Simulation summary

We ran DFT-PBEsol on B2 TiZn [Pm-3m] and found that its density is 6.303 g/cm^3, its mean nearest-neighbour (NN) spacing is 2.686 Å, its lattice parameter a is 3.101 Å and its average nearest-neighbor distance at the 8-coordinate Ti site is 2.686 Å. In the lab, it shows a = 3.146 Å (B2 (CsCl type)).
When Ni [Fm-3m] (-0.8% uniaxial strain along [001]) is calculated with DFT-PBEsol, the density is 9.414 g/cm^3, the mean nearest-neighbour (NN) spacing is 2.442 Å, the shortest Ni–neighbor distance in the first coordination shell is 2.442 Å, the longest Ni–X distance (X = first-shell neighbor) is 2.455 Å and the ⟨ε_⊥⟩ is 0.307 %. Measurements on unstrained Ni (fcc, Fm-3m) find a density of 8.9 g/cm³ (298 K).
When rhombohedral IrMo [R-3m] is calculated with DFT-PBEsol, the density is 16.39 g/cm^3, the mean nearest-neighbour (NN) spacing is 2.731 Å, the lattice parameter a is 2.731 Å, the length of lattice vector c is 13.56 Å and the average nearest-neighbor distance at the 12-coordinate Ir site is 2.743 Å.
We ran rev-vdW-DF2 on orthorhombic B2InP3 [Cmcm] and found that its density is 3.387 g/cm^3, its mean nearest-neighbour (NN) spacing is 1.949 Å, its lattice parameter a is 3.415 Å, its b is 19.08 Å, its length of lattice vector c is 6.902 Å and its average nearest-neighbor distance at the 3-coordinate In site is 2.398 Å.